When the (301) surface of BiSb3Se6 [P21/m] is calculated with r2SCAN+rVV10, the surface energy is 0.29 J m⁻². When a (11-22) slab of hexagonal InGaS3 [P61, hexagonal] is calculated with r2SCAN+rVV10 (remark: perhaps lowered by a distortion), the surface energy is 0.61 J m⁻². We ran r2SCAN on a (21-31) slab of rhombohedral LiMg8Au6 [R-3, rhombohedral] and found that its surface energy is 0.90 J m⁻². We ran r2SCAN on the (01-15) surface of Li2ZrTeO6 [R3] and found that its surface energy is 1.42 J m⁻². We ran r2SCAN on a (105) slab of orthorhombic BaMg2O3 [Immm, orthorhombic] and found that its surface energy is 1.12 J m⁻². We ran r2SCAN on a (100) slab of tetragonal SrAg8Al4 [I4/mmm, tetragonal] and found that its surface energy is 0.98 J m⁻². We ran r2SCAN on the (010) surface of NaBi5Ta4O18 [Cm] and found that its surface energy is 0.85 J m⁻². When a (10-10) slab of trigonal Na7Cd2 [P-3m1, trigonal] is calculated with r2SCAN+rVV10, the surface energy is 0.33 J m⁻². When a (11-20) slab of rhombohedral HgGa4As4Se [R3m, rhombohedral] is calculated with r2SCAN+rVV10, the surface energy is 0.69 J m⁻². When the (110) surface of Ti4VGe3 [I4/mcm] is calculated with r2SCAN, the surface energy is 2.05 J m⁻². We ran r2SCAN on the (001) surface of Cu2MgGeTeSe3 [Cm] and found that its surface energy is 0.32 J m⁻². We ran r2SCAN on a (211) slab of CsCl-type LiAg [Pm-3m, cubic] and found that its surface energy is 0.78 J m⁻².